First-principles data

ωB97X-D3(BJ) run on gas-phase oxidative addition WCp2 + HF → WHCp2F finished: Hirshfeld charge on the W in the product = 0.32 e